Calculated properties

compound & system & theory & remark & log10(θ) at adsorption-desorption equilibrium for the intact molecule, 250 °C, reactions ignored \\
\hline
non-crystalline SiO$_2$ with 4.1 surface OH groups per square nanometer & Mo(CO)6 adsorbed on a full inhibitor layer of octylphosphonic acid (bound by OctPO3H2 + OH* → PC8H18O3* + H2O; 4.1 per nm²), at a gas pressure of 10 Pa, in a 1.45 nm² simulation cell & transition-state theory on ωB97M-V//r2SCAN+rVV10 & not checked against measurements; one patch of a glass that a learned potential made; the slab has a lower form; with estimated vibrations & -8.0 \\